DFT results

HSE06 predicts that Fe<sub>i</sub> in α-trisilicon tetranitride (P31c) (remark: a lower state may be missing; this method missed its lab check on levels) has a no-phonon line energy for electron trapping by the defect in charge state +2 of 4.17 eV, a relaxation energy for electron capture in charge state +2 of 0.66 eV, an average phonon energy ⟨ħω⟩ for electron trapping at a defect of charge +2 of 79 meV, a classical electron capture barrier for charge state +2 of 4.62 eV, an emission maximum assuming radiative electron capture by a center of charge +2 of 3.50 eV and a photoluminescence linewidth at 300 K for recombination of a conduction-band electron with the defect in charge state +2 of 0.56 eV. r²SCAN+rVV10//rev-vdW-DF2 predicts that Al(CH3CH(CH2)CH3)2(iPr-amd) adsorbed on Al/Ni-terminated NiAl(110) (iPr-amd: N,N'-diisopropylacetamidinate) (remark: the same calculation in rev-vdW-DF2 missed its lab check) has an adsorption energy, with more negative values meaning stronger binding of -1.17 eV and a formation energy referenced to solid Al and gas-phase CH<sub>4</sub>, NH<sub>3</sub> and H<sub>2</sub> of 10.84 eV.